Crystal; Symmetry; Case; Method; N(E) within ~0.2 eV of E_F [states/eV per atom]; Mean Fermi velocity ⟨v_F⟩ [10⁵ m/s]
AuVZn2; P4/mmm; on the lattice of MnAuZn2; PBEsol; 0.554; 4.127